First-principles data

1. TiNi6Pt4ZnAl8 in P4/mmm: r2SCAN calculated density 9.44 g/cm³, E_hull (compound itself excluded from the hull) 36 meV per atom, cohesive energy (E_coh) 5.05 eV per atom, DOS(EF) 0.40 per eV per atom
2. Hf10Ta6C15 in Im-3m: r2SCAN calculated density 13.33 g/cm³, E_hull (compound itself excluded from the hull) 20 meV per atom, cohesive energy (E_coh) 8.23 eV per atom, DOS(EF) 0.20 per eV per atom
3. Ba3Ti2O6(O2) in C2/m: r2SCAN+U+rVV10 calculated density 5.63 g/cm³
4. MgPt3 in Pm-3m: revTPSS calculated density 16.92 g/cm³, DOS(EF) 0.91 per eV per atom
5. La2AuSi2 in C2/m: r2SCAN calculated density 7.22 g/cm³, E_hull (compound itself excluded from the hull) 29 meV per atom, cohesive energy (E_coh) 4.98 eV per atom, DOS(EF) 0.47 per eV per atom
6. CdZnSeS in Pna21: r2SCAN+rVV10 calculated density 5.09 g/cm³, E_hull (compound itself excluded from the hull) 31 meV per atom, cohesive energy (E_coh) 3.02 eV per atom
7. scheelite zirconium germanate: r2SCAN calculated density 6.02 g/cm³, E_hull (compound itself excluded from the hull) -15 meV per atom, cohesive energy (E_coh) 6.29 eV per atom
8. MoFe6As4 in I4mm: r2SCAN calculated density 6.31 g/cm³, E_hull (compound itself excluded from the hull) 166 meV per atom, cohesive energy (E_coh) 4.06 eV per atom, DOS(EF) 0.55 per eV per atom
9. Al4HfS8 in P2/m: r2SCAN+D4 calculated density 3.20 g/cm³, E_hull (compound itself excluded from the hull) 88 meV per atom
10. AgMoO3 in R-3c: r2SCAN calculated density 7.19 g/cm³, E_hull (compound itself excluded from the hull) 142 meV per atom, cohesive energy (E_coh) 4.92 eV per atom
11. Ag2Ir2O7 in Fd-3m: r2SCAN calculated density 9.25 g/cm³, E_hull (compound itself excluded from the hull) -20 meV per atom, cohesive energy (E_coh) 4.22 eV per atom, DOS(EF) 0.72 per eV per atom
12. Cs2HfO3 in Cmcm: r2SCAN+rVV10 calculated density 6.48 g/cm³, E_hull (compound itself excluded from the hull) -82 meV per atom, cohesive energy (E_coh) 5.56 eV per atom
13. Sm2ErAu3Sb4 in I-42d: r2SCAN calculated density 10.44 g/cm³, E_hull (compound itself excluded from the hull) 3 meV per atom
14. Cd2Zn2Ta2O9 in P-3c1: r2SCAN calculated density 7.92 g/cm³, E_hull (compound itself excluded from the hull) 46 meV per atom, cohesive energy (E_coh) 5.33 eV per atom
15. ZnBe4O5 in Cmc21: r2SCAN calculated density 3.92 g/cm³, E_hull (compound itself excluded from the hull) 43 meV per atom, cohesive energy (E_coh) 5.75 eV per atom
16. Zr13Nb3N16 in Pm-3m: r2SCAN calculated density 7.42 g/cm³, E_hull (compound itself excluded from the hull) 57 meV per atom, cohesive energy (E_coh) 7.09 eV per atom, DOS(EF) 0.35 per eV per atom